Computed values

Task: estimate the derived from r2SCAN and from the RPA on formation and cohesion (on r2SCAN's orbitals) result for hexagonal In2Ca [P63/mmc].
Answer: absolute difference between the RPA and DFT formation energies 0.15 eV per atom

Task: estimate the derived from r2SCAN and from the RPA on formation and cohesion (on r2SCAN's orbitals) result for titanium nitride (TiN).
Answer: absolute difference between the RPA and DFT formation energies 0.18 eV per atom